We ran HSE06@PBE on the (100) facet of Cs₂PdI₆ [I4/mmm] (13.3 Å thin film) and found that its conduction band minimum below the vacuum level is 5.22 eV. When Na₄SeSO₈ [F222, no. 22] is calculated with GGA-PBEsol, the mean atomic volume is 13.4 Å^3/atom.